When the formation of [Pb(C3H4N2)2(H2O)2]²⁺ from [Pb(C3H4N2)(H2O)3]²⁺ and C3H4N2 in aqueous solution with release of H2O (ligand, in any protonation state: imidazole) is calculated with ωB97M-V/SMD//B3LYP-D4 with 12 explicit outer waters plus a DLPNO-CCSD(T) correction found without them (remark: the same calculation in ωB97M-V/SMD missed its lab check; the method's mean absolute error on like measurements is 2.3 log units), the log10 K_assoc at T = 25 °C is 0.9.
When an O atom (neighbours In at 2.10 Å (which has 4 O), In at 2.11 Å (5 O), In at 2.11 Å (5 O); 2.68 Å from the defect) at an O vacancy holding one H (charge -1; as H on metal; the missing O was bonded to 4 In; nearest metals In at 1.8 Å, In at 2.1 Å, In at 2.5 Å, In at 2.5 Å and Ga at 3.4 Å) in amorphous In-Ga-Zn-O (In:Ga:Zn = 4:1:1) is calculated with DFT-r2SCAN (remark: such values missed their lab check; a learned potential made the glass; it may ionize in a larger cell; metals trap two of the electrons, and in HSE06 such forms are almost never as stable as charge +1), the ¹⁷O quadrupole coupling constant (C_Q) is 4.85 MHz and the electric field gradient asymmetry parameter is 0.17.
We ran r2SCAN + harmonic transition-state theory on N migration by the interstitial mechanism in Au (space group Fm-3m) (under 1 bar each of NH3 and H2, as if the solution stayed dilute and no compound formed) (remark: this method missed its lab check on diffusivities) and found that its log10 permeability in atoms/(m·s) at 100 °C is -46.1, its log10 permeability in atoms/(m·s) at 400 °C is -14.8 and its log10 permeability in atoms/(m·s) at 800 °C is -0.1.
We ran TASK on the C interstitial near the Al2O3/4H-SiC(0001) interface (0.5 Å into a-Al2O3 from interface 2 (C-face 4H-SiC(000-1)/Al2O3), coordinated by 1 C and 3 Si in charge state +2, by 2 Al, 1 C and 1 Si in charge state -4) (remark: one site in one model; shallow levels aren't counted; includes a wider rearrangement of the stack; involves a charge that breaks a bond of the interface's own; the defect moves or rebonds away from this site; its depth differs with its charge) and found that its thermodynamically stable charge state with EF at the 4H-SiC valence band maximum is 2 e and its stable charge q for a Fermi energy at the 4H-SiC conduction-band edge is -4 e.
We ran DFT-HSE06 on the Si–P complex (Si_In–P_In) in zinc-blende indium monophosphide (minimum-energy configuration at every charge state) (remark: the pair may not be bound) and found that its trace of the relaxation volume tensor for q = +3, EF at the VBM is -25.1 Å^3, its defect relaxation volume in charge state +3 at EF = E_CBM is 17.5 Å^3, its min. slope of formation energy vs. (001) biaxial tensile strain across orientational variants of the defect, q = +3, EF = VBM is 91 meV/%, its max. slope of formation energy vs. (001) biaxial tensile strain across orientational variants of the defect, q = +3, EF = VBM is 120 meV/%, its strain derivative of the defect formation energy for uniaxial stress along [110] (tensile strain positive), charge state +3, EF at the VBM, minimum over defect orientations is 45 meV/% and its max. dE_f/dε over orientations (uniaxial stress ∥ [110], tensile ε > 0, q = +3, EF = E_VBM) is 64 meV/%.
We ran optB88-vdW//rev-vdW-DF2 on the reaction Ru(cymene)(chd)* → Ru(cyclo[C(C(CH3)2)CHCHC(CH3)CHCH])(chd)* + H* on Ru(0001) precovered with 5.0 O per nm² (1.59 nm² cell, chd: 1,3-cyclohexadiene, cymene: p-cymene) (remark: the same calculation in rev-vdW-DF2 missed its lab check on clean surfaces' barriers; any barrier to entering the layer is left out) and found that its transition-state energy relative to the gas-phase reactant is -0.88 eV.
When the reaction Pt(CH3)3Cp(g) + 2 HCHO(g) → Pt(s) + 4 C2H2(g) + 2 CO(g) + 5 H2(g) is calculated with CCSD(T) with measured sublimation enthalpies, the ΔH(298 K) of reaction is 7.13 eV.
When an Au atom occupying an Mo site in amorphous MoN (averaged over sites) is calculated with RPBE on r2SCAN geometries (remark: not checked against measurements; a learned potential made the glass; other atoms move most in some hops; some hops end in hardly any well; sites were chosen for an easy hop of the host's atom), the energy barrier for hopping into an adjacent Mo vacancy is 0.43 eV.